DFT results

When the (010) face of ordered Ba1.5Sr0.5C3 [Pm, No. 6] is calculated with r2SCAN+rVV10, the surface energy σ is 0.78 J/m².
We ran r²SCAN on the (001) surface of Ni4Zn3Te [P4/nmm] and found that its E_vac − E_F is 4.44 eV.